1. SrAu4S3 [P2/m]: r²SCAN net magnetization 0.0 μB per atom